DFT results

At the PBEsol+DMFT level, rhombohedral TaNb$_{2}$WO$_{6}$ (tantalum niobium tungsten oxide) in R3 shows a theoretical band-gap energy of 0.00 eV.

At the PET-OMAD-S (machine-learned potential) level, SrMgAg5 in I-4m2 (-0.75% uniaxial strain along [001]) shows an atomic volume of 19.8 A^3/atom.